{"compound": "AlCu6Co", "space_group": "#47", "system": "Ga_Co, 1 out of 4", "method": "r²SCAN", "density of states within about 0.4 eV of the Fermi energy [states/eV per atom]": 0.328, "spin polarisation near the Fermi level [%]": -2.33, "total magnetic moment per cell [Bohr magnetons]": 2.145, "largest on-site spin moment [Bohr magnetons]": 1.928}
{"compound": "BaSi2", "space_group": "P6/mmm", "system": "K substituting for Ba, 1 in 12", "method": "HSE12", "density of states within about 0.4 eV of the Fermi energy [states/eV per atom]": 0.414}
{"compound": "Pt4HfScSi2", "space_group": "#38", "system": "Ge_Si (next to 3 Hf and 6 Pt), Ge doping level: 25%", "method": "WC", "density of states within about 0.4 eV of the Fermi energy [states/eV per atom]": 0.354}
{"compound": "RhIr2", "system": "(001)-oriented film, thickness ≈ 11 Å", "method": "DFT-LDA", "density of states within about 0.2 eV of the Fermi energy [states/eV per atom]": 1.123}
{"compound": "TaCs2OCl5", "space_group": "#107", "system": "neutral Cs_i, periodic cell with 36 atoms", "method": "LC-ωPBE", "remark": "doubtful", "calculated largest spacing between adjacent energy levels near the Fermi level [eV]": 5.168, "calculated HOMO-LUMO energy gap ΔEHL [eV]": 5.168, "total magnetic moment per cell [Bohr magnetons]": 1}
{"compound": "SrCa2Pt", "space_group": "Pnma", "system": "neutral Sr vacancy, 32-atom cell, from the pure elements", "method": "BLYP", "remark": "doubtful: it includes the strain energy of another functional's geometry", "E_form [eV]": 1.51}
{"compound": "Ge5C3", "space_group": "I-42m", "method": "PET-OMAD-S+D3(BJ) (machine-learned potential)", "G_VRH [GPa]": 101.6, "VRH-averaged elastic modulus E [GPa]": 246.4, "elastic stiffness coefficient c11 [GPa]": 241.7, "elastic stiffness coefficient c12 [GPa]": 86.00, "elastic stiffness coefficient c13 [GPa]": 97.87, "elastic stiffness coefficient c33 [GPa]": 237.7}
{"compound": "Cd4Zn4SSe7", "space_group": "Pm", "system": "Tl substituting for Cd (site 4 of 4), 1 in 8", "method": "DFT-LDA", "remark": "doubtful", "total magnetic moment per cell [Bohr magnetons]": 0.183, "largest on-site spin moment [Bohr magnetons]": 0.042}
{"compound": "LaPdZn", "space_group": "P31m", "method": "r2SCAN+SOC", "density of states within about 0.4 eV of the Fermi energy [states/eV per atom]": 0.648}
{"compound": "B1 PbS", "system": "Sn_Pb, Sn doping level: 3.7%", "method": "HSE", "lattice constant a [Å]": 5.963, "average distance from the impurity site to the 6 nearest atoms [Å]": 2.940, "atomic volume change ΔΩ/Ω0 [%]": -0.275}
{"compound": "CoMgB", "space_group": "#129", "method": "MACE-MPA-0 (machine-learned potential)", "remark": "without LO-TO splitting", "top zone-centre optical mode [cm^-1]": 455}
{"compound": "Ni3Co2As2(110) surface", "space_group": "#72", "system": "slab thickness = 10.0 Å", "method": "GGA-PBEsol", "density of states within about 0.2 eV of the Fermi energy [states/eV per atom]": 0.991}
{"compound": "Al2Ag2SSe3", "space_group": "#5", "system": "P_S, 1 out of 4", "method": "HSE", "calculated largest spacing between adjacent energy levels near the Fermi level [eV]": 1.327, "calculated HOMO-LUMO energy gap ΔEHL [eV]": 1.092, "total magnetic moment per cell [Bohr magnetons]": 1, "largest on-site spin moment [Bohr magnetons]": 0.266}
{"compound": "Mo4TaS10", "space_group": "#8", "system": "neutral V_S (site 7 of 10), periodic cell with 30 atoms", "method": "GFN1-xTB (tight binding)", "density of states within about 0.4 eV of the Fermi energy [states/eV per atom]": 0.369}
{"compound": "VNa3Br6(100) surface", "space_group": "#5", "system": "slab thickness = 10.1 Å", "method": "r2SCAN+D3(BJ)", "net magnetization [Bohr magnetons per atom]": 0.20}
{"compound": "SnGe4Se3Te2", "space_group": "Cm", "system": "neutral Sn-on-Te antisite (3-fold site), 30-atom cell", "method": "GGA-PBEsol", "average outward movement of the atoms coordinating the defect site [Å]": -0.103, "displacement d_max of the most displaced host atom [Å]": 0.155}
{"compound": "Sn2In(001) surface", "space_group": "#139", "system": "slab thickness = 22.1 Å", "method": "WC", "surface formation energy [J/m²]": 0.51}
{"compound": "matlockite-type BiOBr", "system": "2D sheet, 1 monolayer", "method": "r2SCAN+D3(BJ)", "CBM depth below vacuum [eV]": 4.69}
{"compound": "SnSrBa3S5", "space_group": "#8", "method": "HSE", "median of the optical transition energies [eV]": 5.597}
{"compound": "Ni2YGe", "system": "(10-10)-oriented film, film thickness ~10 Å, plane indexed on the ordered lattice, Co replacing the outermost Ni atoms", "method": "GGA-PBEsol", "work function φ [eV]": 3.60}
{"compound": "CoBaSO", "space_group": "#11", "system": "Cl_S, 1 out of 8", "method": "BEEF-vdW", "remark": "doubtful: it includes the strain energy of another functional's geometry", "energy of substitution [eV]": 0.13}
{"compound": "In5PAs4", "space_group": "I4/mmm", "system": "(001) surface, 14.0 Å film", "method": "HSE", "remark": "doubtful: it includes the strain energy of another functional's geometry", "surface formation energy [J/m²]": 0.34}
{"compound": "Zr3ScY2N6(010) surface", "space_group": "#12", "system": "slab thickness = 4.9 Å", "method": "r2SCAN+SOC", "density of states within about 0.2 eV of the Fermi energy [states/eV per atom]": 0.426}
{"compound": "Al3In3S2Te4", "space_group": "#8", "method": "HSE06+D3", "calculated band gap [eV]": 2.01}